Computed values

Compound & Symmetry & System & Method & Remark & Surface energy σ [J m-2] \\
\hline
Sr$_2$Ca$_2$Bi$_2$S (100) surface & I4/mmm, tetragonal & 12.9 Å slab & DFT-PBEsol & - & 0.63 \\
Ga$_4$N$_3$P (11$\bar{2}$0) surface & R3m, rhombohedral & 5.0 Å slab & DFT-r2SCAN & - & 1.18 \\
Cd$_2$OSe (100) surface & Pnma, orthorhombic & 9.0 Å slab & PBEsol+D3 & doubtful: it includes the strain energy of another functional's geometry & 0.70 \\
ordered In$_{0.75}$Ga$_{0.25}$Te (11$\bar{2}$0) surface & R$\bar{3}$m, rhombohedral & 8.6 Å slab & DFT-r2SCAN & - & 0.22 \\
TiCu3O4 & Cm & (010) surface, 4.4 Å film & DFT-PBEsol & - & 0.78 \\
AgZn$_4$ (001) surface & C2/m, monoclinic & 11.6 Å slab & MACE-MPA-0 (machine-learned potential) & - & 0.80 \\
Y5CuGa4 & P4/mmm & (101) surface, 6.8 Å film & PET-MAD-S 1.6 (machine-learned potential) & - & 1.23 \\
Mg$_2$Cd$_3$S$_3$Se$_2$ (100) surface & Imm2, orthorhombic & 4.2 Å slab & AM05 & - & 0.38 \\